polar orthorhombic (Pca21) Hf0.75Zr0.25O2 with Ge on 6.25% of the cation sites, stress-free, one quasi-random Hf23Zr7Ge2O64 cell, single domain, axis 1 the long one and 3 along the polarization as counted from fluorite | r2SCAN+rVV10 (remark: not checked against measurements) | stiffness coefficient C11: 312 GPa | stiffness coefficient C22: 391 GPa | stiffness coefficient C33: 395 GPa | stiffness coefficient C23: 134 GPa | stiffness coefficient C13: 92 GPa | stiffness coefficient C12: 119 GPa
ScAl (No. 221) | r2SCAN (remark: not checked against measurements) | bulk Sharvin conductance per unit area in the [110] direction at 300 K: 0.387 ×10¹⁵ S/m²